First-principles data

| Formula | Symmetry | Case | Theory | Remark | Density of states within about 0.2 eV of the Fermi level [states/eV per atom] |
|---|---|---|---|---|---|
| Ta2CrSi6 | C222 | (001) surface, 12.9 Å film | DFT-PBEsol | doubtful | 0.607 |
| Pt | Fm-3m | (110) surface, 9.7 Å film | DFT-r2SCAN | - | 1.646 |